Calculated properties

According to transition-state theory on r²SCAN+rVV10 (no better than guessing on published processes), the initial uptake of (cyclopentadienyl)tris(dimethylamido)hafnium with no inhibitor on bare NiAl(110) versus amorphous SiO2 with 4.1 OH per nm² (precursor at 10 Pa) (remark: this method missed its lab check on sticking probabilities; first steps on ideal surfaces, not a film's selectivity; one patch of a glass that a learned potential made; the limits are for a further step that takes 1 s or no time; the slab has a lower form; this approach missed its lab check on selectivity; uptake on NiAl(110) may be too high) has a lower bound on log10 of the NiAl(110):SiO2 uptake-rate ratio at 150 °C of -5.0, a lower bound on log10 of the NiAl(110):SiO2 uptake-rate ratio at 250 °C of -5.6, a lower bound on log10 of the NiAl(110):SiO2 uptake-rate ratio at 350 °C of -5.9, an upper limit of the base-10 logarithm of the uptake rate on NiAl(110) relative to SiO2 at 150 °C of -0.9, an upper limit of the base-10 logarithm of the uptake rate on NiAl(110) relative to SiO2 at 250 °C of -2.6 and an upper limit of the base-10 logarithm of the uptake rate on NiAl(110) relative to SiO2 at 350 °C of -3.7.